First-principles data

Ga4SiO8 [C2/m], (001) surface, 22.6 Å film
functional: BEEF-vdW
electron affinity (EA): 5.59 eV